Simulation summary

According to PBE, Dy₂O₂IBr in No. 51 (remark: 4f levels left out) has a calculated minimum direct energy gap of 4.23 eV.

At the r2SCAN linear response level, Sr₂NiN₂ in No. 139 shows a Weiss constant θ from linear-response Jij of -236 K.